Computed values

| Compound | Space group | Case | Theory | Remark | Result |
|---|---|---|---|---|---|
| the gas-phase dissociative electron attachment e⁻ + ZnEt(SiMe3) → ZnEt + SiMe3⁻ | - | - | B2GP-PLYP-D3(BJ)//ωB97X-D3(BJ) | not checked against measurements | thermochemical threshold energy at 0 K 2.02 eV |
| wurtzite BeO | P63mc | Be-site Mo | r²SCAN with HSE06 band edges | less sure for a partly filled d or f shell; the host's gap may be too narrow | transition level above valence band (+1/0) 5.47 eV; transition level below conduction band (+1/0) 4.10 eV; transition level above valence band (0/-1) 6.87 eV; transition level below conduction band (0/-1) 2.69 eV |
| fluorinated m-HfO2(-111) with 18.3 F/nm² | - | etch step *HfF5 + HCl(g) → *HfF5-Cl + H (on 1 F) (HCl splitting its H-Cl bond), 1.31 nm² slab cell | ωB97M-V//r²SCAN+rVV10 | not checked against measurements; the surface is metastable, as it has a lower form | activation barrier (from the adsorbed state) 0.98 eV; transition-state energy (relative to the separated reactants) 0.60 eV; overall barrier (largest rise from any state to a later one) 0.98 eV |
| the reaction C2H5* → C2H4* + H* on Ru(10-15) | - | - | RPBE//rev-vdW-DF2 | not checked against measurements | reaction energy (each species adsorbed separately) -0.48 eV |
| the gas-phase dissociative ionization e⁻ + GeHCl → GeCl⁺ + H + 2 e⁻ | - | - | ωB97M-V//ωB97X-D3(BJ) | not checked against measurements | thermochemical threshold energy at 0 K 10.08 eV |
| alpha-Al2O3 | R-3c | complex of Al-site Ge and a missing O atom, q = 0, S = 1/2, approximately C1 symmetry | PBEsol on HSE06 geometries | - | net spin on all the Al atoms 0.34 electrons; net spin on all the Ge atoms 0.26 electrons; net spin on all the O atoms 0.41 electrons |
| reaction VOBr(g) + e⁻ → VO(g) + Br⁻(g) | - | - | PBE0-D3(BJ)//ωB97X-D3(BJ) | not checked against measurements | thermochemical threshold energy at 0 K 0.44 eV |
| gas-phase protolysis Rh(C2H4)2Cp + N2H4 → Rh(NH2NH)(C2H4)2 + CpH | - | - | ωB97X-D3(BJ) | - | reaction entropy at 298 K and 1 bar 6.8 J/(mol K); zero-point contribution to the reaction enthalpy -4.1 kJ/mol |
| one Pb atom on free-standing monolayer 1H-TaS2 with two S vacancies, one in each face and as close as they can be | - | - | rev-vdW-DF2 | not checked against measurements | barrier to pass through the sheet from where it lands 2.79 eV |
| isolated neutral Cs–Hg atom pair | - | positive sign corresponds to δ+ on Hg, lowest electronic state obtained | scalar-relativistic r²SCAN | - | dipole moment (0.4 Å apart) -1.91 D; dipole moment (0.45 Å apart) 0.01 D; dipole moment (0.5 Å apart) -0.26 D; dipole moment (0.6 Å apart) -2.55 D; dipole moment (0.7 Å apart) -1.16 D; dipole moment (0.8 Å apart) 1.95 D |
| gas-phase ion-pair formation e⁻ + TiEtCl3 → TiEtCl2⁺ + Cl⁻ + e⁻ | - | - | ωB97M-V//ωB97X-D3(BJ) | not checked against measurements | thermochemical threshold energy at 0 K 8.21 eV |
| reaction Cu(hfac)2(g) + 8/3 Al(CH3)3(g) → CuAl2(s) + 2/3 Al(hfac)(CH3)2(g) + 4/3 CF2CCHCCF(g) + 8/3 CO(g) + 4 CH4(g) + 4 HF(g) | - | hfac: hexafluoroacetylacetonate | rev-vdW-DF2 | this method missed its lab check, putting depositions too far uphill | electronic reaction energy 3.91 eV; reaction free energy with each gas at 1 bar (200 °C) -2.51 eV; reaction free energy with each gas at 1 bar (300 °C) -3.77 eV; reaction free energy with each gas at 1 bar (400 °C) -5.01 eV |
| extra Rh atom adsorbed on the terminating Rh/Si layer of MnP-type RhSi(010) | - | bulk-terminated surface | PBEsol | the same calculation in r2SCAN missed its lab check on pure metals' adatoms; a lower path may exist | migration barrier (across [100]) 2.46 eV; activation energy of diffusion, formation plus migration (across [100], stoichiometric crystal at 300 °C) 2.80 eV |
| α-cristobalite SiO2(101) with 4.9 single silanols per nm² | - | N atom (in C6H20Hf2N3O3; bonded to 2 C and Hf; one of 3 alike) of the adsorbed product of the step Hf-O-H* + Hf(NMe2)4 → Hf-O-Hf(NMe2)3* + HNMe2 (earlier: HfCl4 binds at O-H and loses Cl as HCl, then H2O replaces the grafted group's Cl with OH, releasing HCl (three times)), coverage 0.61 per nm² | r²SCAN on r²SCAN+rVV10 geometries | the product may have lower forms | Bader charge of N (ground state) -1.30 e; Bader charge of N (with the core hole, counting its charge) -1.19 e; adsorbate's gain of Bader electrons with the core hole (which overstates the charge transfer) 0.08; range of the initial-state N 1s shifts over the like atoms (highest less lowest) 0.13 eV |
| Rh(CH2CHCH2) adsorbed on the Al/Rh termination of RhAl(110) | - | - | optB88-vdW//rev-vdW-DF2 | the same calculation in rev-vdW-DF2 missed its lab check | formation energy (against Rh(s), CH4(g) and H2(g)) 2.84 eV |
| cubic diamond (C) | - | substitutional O dopant, charge -1, spin 1/2, about Cs symmetry, nucleus: C with 4 C at 1.54 to 1.55 Å, 2.51 Å from the atom with the most spin, mean of 2 alike | HSE06 | - | isotropic ¹³C hyperfine coupling a 17.4 MHz; axial ¹³C hyperfine coupling b (A∥ = a + 2b) 1.45 MHz; net spin on the atom (in its Voronoi cell) 0.009 electrons; net s spin on the atom (in its PAW sphere) 0.002 electrons; net p spin on the atom (in its PAW sphere) 0.006 electrons |